monoclinic HfO2 (P21/c), C on O's site next to Ca on Hf's site, charge 0, spin 1, on the O site with 3 Hf at a mean 2.08 Å, about C1 symmetry by PBEsol on HSE06 geometries => combined contribution of all carbon atoms to the net spin magnetisation 1.15 electrons, combined contribution of all calcium atoms to the net spin magnetisation 0.04 electrons, combined contribution of all hafnium atoms to the net spin magnetisation 0.24 electrons, combined contribution of all oxygen atoms to the net spin magnetisation 0.56 electrons
W substituting for Al at the Σ11 (113)[1-10] symmetric tilt grain boundary in L12 Al3Sc, 1.81 solute atoms per nm² by r2SCAN => min. W-Al interatomic distance, d_min 2.83 Å, min. W-Sc interatomic distance, d_min 2.89 Å, Q_Bader of solute W -1.78 e, normal expansion relative to the clean grain boundary 0.01 Å
AlAs (F-43m), recoiling As atom, bonded to 4 Al, 144-atom cell at 0 K, kicked along [1 0.08 0.09], 55° from pointing at a bonded neighbour, on a line that passes 1.5 Å from the Al atom 4.5 Å ahead, one trajectory after a recoil of 14.3 eV by r2SCAN molecular dynamics => PKA displacement magnitude Δr(t = 60.81 fs) 2.73 Å, PKA displacement magnitude Δr(t = 92.33 fs) 3.37 Å, PKA displacement magnitude Δr(t = 136.15 fs) 3.65 Å, PKA displacement magnitude Δr(t = 204.33 fs) 3.78 Å, PKA displacement magnitude Δr(t = 301.72 fs) 3.87 Å
zb-AlN supercell whose cation sublattice is 4.17% zinc and whose anion sublattice is 4.17% oxygen, unstressed, disorder represented by a single Al46Zn2N46O2 quasirandom cell by LDA (remark: not checked against measurements) => energy above the wurtzite phase 40.6 meV per formula unit